- Ti3GeO8 in C222: r²SCAN+U net magnetic moment 0.00 μB/atom
- HgBa2S3 in Pnma: r2SCAN net magnetic moment 0.00 μB/atom